Computed values

Crystal; Symmetry; Case; Functional; Result
alpha-anhydrous beryllium sulfate; -; -; DD-r²SCANH; energy by which the lowest direct gap exceeds the band gap with the DD-r2SCANH functional 0.22 eV
Sc4In2O9; #165; (01-13)-oriented surface; r2SCAN meta-GGA; surface energy γ 1.52 J/m2
ordered Hf0.5Zr0.5O2; #4; -; r2SCAN meta-GGA; formation energy per atom -3.75 eV per atom
ordered Sc0.25Al0.75N; #8; -; DD-RSH-CAM; computed Eg^dir − Eg (DD-RSH-CAM) 0.04 eV
In4(P2S6)3; P21/c; -; r²SCAN+rVV10; bulk modulus K 28 GPa
KCuSe; #194; -; r²SCAN+rVV10; computed E_gap 0.64 eV
stannite CuZn2InS4; I-42m; -; strained cells' stresses (r²SCAN+rVV10); longitudinal elastic stiffness given to AMSET 120 GPa
Zn2Ge2AsP3; #5; -; r2SCAN meta-GGA; bulk modulus K 81 GPa
Sc4TaRu5; R-3m; -; r2SCAN meta-GGA; bulk modulus K 174 GPa
CuCd2AlTe4; #121; -; perturbation theory (r²SCAN); optical dielectric constant (AMSET input) 8.1
Ba2HfO4; I4/mmm; (001) surface; r2SCAN meta-GGA; surface energy γ 0.59 J/m2
T2-V5SiB2; -; -; r2SCAN meta-GGA; "transport spin polarisation Pt (negative for minority spin) 0.00 %; ωp,min over all directions 2.94 eV; maximum directional plasma frequency ωp,max 3.23 eV; ρλ 17.1 10⁻¹⁶ Ω m²; ρλ along the best axis 15.8 10⁻¹⁶ Ω m²; resistivity × electron MFP, worst axis 17.8 10⁻¹⁶ Ω m²"